{"formula": "dhcp aluminum", "case": "neutral lattice vacancy (site 2 of 2), 36-atom supercell, referenced to the pure elements", "xc": "AM05", "remark": "doubtful: it includes the strain energy of another functional's geometry", "formation energy [eV]": 1.00}
{"formula": "ordered W₀.₅Mo₀.₅O₂", "sg": "No. 187", "case": "neutral vacant Mo site, 24-atom supercell, referenced to the pure elements", "xc": "PBE+D3(BJ)", "formation energy [eV]": 6.03}